Calculated properties

| Formula | Space group | System | Theory | Remark | Result |
|---|---|---|---|---|---|
| intermetallic Mg3Y2Lu2Co2 | C2/m | C2/m order with 42% unlike pairs | HSE06 | - | DOS within ~0.4 eV of EF 0.580 states/eV per atom |
| lutetium manganese selenide LuMn6Se8 | Fm-3m | -1% uniaxial strain along [111] | r2SCAN | not the ground state | DOS within ~0.4 eV of EF 0.236 states/eV per atom; spin polarization P close to the Fermi level 35.10 %; max. atomic spin moment ms 4.469 Bohr magnetons; energy relative to the unstrained structure 0.188 meV per atom; stress along the uniaxial loading direction (positive for tension) -0.207 GPa |
| barium vanadium oxide BaV3O8 | C2/m | +2% biaxial strain in the (001) plane, other dimensions held | r2SCAN | - | DOS within ~0.4 eV of EF 0.163 states/eV per atom; spin polarization P close to the Fermi level 98.23 %; max. atomic spin moment ms 0.911 Bohr magnetons; energy relative to the unstrained structure 5.285 meV per atom; mean in-plane normal stress in the tension-positive convention 3.095 GPa |
| yttrium platinum arsenide Y3Pt4As4 | Immm | - | r2SCAN+rVV10 | - | DOS within ~0.4 eV of EF 0.339 states/eV per atom |
| Hf4InC3 | P63/mmc | - | LDA (VWN) | - | DOS within ~0.4 eV of EF 0.220 states/eV per atom |
| Ti5S4Se6 | Cm | Cm order with 47% unlike pairs | r2SCAN+D3(BJ) | - | DOS within ~0.4 eV of EF 0.258 states/eV per atom; configurational energy relative to the ordered C2/m structure containing 53% unlike pairs -2.195 meV per atom |
| intermetallic Rh6CuNiGa8 | I4/mmm | - | PBEsol | - | DOS within ~0.4 eV of EF 0.385 states/eV per atom |
| iron nickel boride FeNi7B4 | Cmm2 | +1.5% shear strain between [001] and [010] | PBEsol+SOC | - | DOS within ~0.4 eV of EF 0.707 states/eV per atom; max. atomic spin moment ms 1.646 Bohr magnetons; largest single-atom μ_orb (magnitude) 0.023 Bohr magnetons |